Calculated properties

| Compound | Space group | Case | Theory | Remark | Surface energy γ [J/m²] |
|---|---|---|---|---|---|
| (021)-oriented NaBa4AgAs2Te2 surface | Pmmn | - | r2SCAN+rVV10 | - | 0.64 |
| (010)-oriented SrCaHf2O6 surface | Pmc21 | - | r2SCAN+rVV10 | - | 1.56 |
| KNaLa4Ge2Te3 | P3m1 | (0001) surface | r2SCAN | - | 0.11 |
| (10-2)-oriented Ca8Cd7As6Se6 surface | Cm | - | r2SCAN | - | 0.57 |
| (101)-oriented NaLa2Al3Hf2O12 surface | I41/acd | - | r2SCAN | - | 1.56 |
| (11-21)-oriented Pd2HfGa surface | P63/mmc | - | PBEsol | - | 1.86 |
| (311)-oriented cubic pyrochlore Pb2Ta2O7 surface | - | - | r2SCAN+rVV10 | - | 0.91 |
| (101)-oriented AgZn2AlS4 surface | I-42m | - | r2SCAN | may be polar | 0.79 |
| (010)-oriented Na3Cd2SbO6 surface | C2/m | - | r2SCAN | - | 0.97 |
| Tm2Rh3Ge | R-3m | (01-15) surface | r2SCAN | - | 1.78 |
| (110)-oriented LiRhAl2 surface | Cmme | - | PBEsol | - | 1.30 |
| (0001)-oriented Ca2AgO2Cl surface | R-3m | - | r2SCAN | - | 0.62 |
| (0001)-oriented KMg4P3 surface | R-3m | - | r2SCAN | may be polar | 0.72 |
| (001)-oriented MgB2C2 surface | Cmce | - | r2SCAN | may be polar | 1.62 |
| (110)-oriented Sr3La8Al16Th5O48 surface | I-42m | - | r2SCAN | - | 1.47 |
| BaFe2As2 | I4/mmm | (103) surface | r2SCAN | - | 0.70 |
| ScTa4Ge3 | I4/mcm | (112) surface | r2SCAN | - | 1.87 |
| (110)-oriented Ce2MnN3 surface | Immm | - | r2SCAN+rVV10 | - | 1.63 |
| (11-22)-oriented SnV2I6 surface | P-31m | - | r2SCAN+rVV10 | - | 0.31 |
| CrSeS | Imma | (211) surface | r2SCAN | - | 0.35 |
| Ti16Ru15Cu | Fm-3m | (311) surface | r2SCAN | - | 2.95 |
| (02-21)-oriented Ta2MnCo3 surface | R-3m | - | r2SCAN | - | 2.85 |
| (110)-oriented TiNbAl surface | I4mm | - | PBEsol | - | 2.03 |
| W2IrN | P-6m2 | (0001) surface | r2SCAN | - | 2.33 |